| crystal | space group | case | functional | mean atomic volume [Å^3/atom] |
|---|---|---|---|---|
| rhombohedral MgGeN₂ | R-3m | +1% (0001) biaxial strain | vdW-DF-C09 | 9.9 |